Computed values

When MnCuRb₂Cl₆ [C2, no. 5] is calculated with r2SCAN+U+rVV10, the calculated direct band gap is 0.65 eV.